{"formula": "ZrFeCa2O6", "sg": "No. 14", "xc": "r2SCAN+U", "remark": "the magnetic order is undecided", "total magnetic moment per atom [μB per atom]": 0.40}
{"formula": "Fe2Cs13O5", "sg": "No. 3", "xc": "r2SCAN", "total magnetic moment per atom [μB per atom]": 0.01}
{"formula": "Re3Nb3Rb2Te6", "sg": "No. 174", "xc": "r2SCAN", "total magnetic moment per atom [μB per atom]": 0.00}
{"formula": "Zn2Sc2C5N10", "sg": "No. 12", "xc": "PBE", "total magnetic moment per atom [μB per atom]": 0.00}
{"formula": "Cs5Co2O9", "sg": "No. 1", "xc": "r2SCAN+U", "remark": "the magnetic order is undecided", "total magnetic moment per atom [μB per atom]": 0.06}
{"formula": "GaAlS3", "sg": "Cc", "xc": "r2SCAN", "total magnetic moment per atom [μB per atom]": 0.00}
{"formula": "BaMgAsF", "sg": "P4/nmm", "xc": "r2SCAN", "total magnetic moment per atom [μB per atom]": 0.00}
{"formula": "Ru5Li3Si2", "sg": "No. 166", "xc": "r2SCAN", "total magnetic moment per atom [μB per atom]": 0.00}